hexagonal WC (P-6m2), Ru substituting for W (Ru_{W}), 1 in 18 | r2SCAN+D3(BJ)-ATM+SOC | density of states within about 0.4 eV of the Fermi energy 0.120 states/eV per atom
Sc6N5 (C2/m) | vdW-DF3-opt1 | density of states within about 0.4 eV of the Fermi energy 0.239 states/eV per atom